Computed values

* monoclinic Sc2AsTe [C2/m, monoclinic]: r2SCAN a-axis length 6.895 Å, cell parameter along the b axis 3.981 Å, unit-cell parameter c 7.071 Å, D_calc 5.292 g/cm³, average distance from each atom to its closest neighbor 2.777 Å, avg. distance from Sc to its 6 NNs 2.849 Å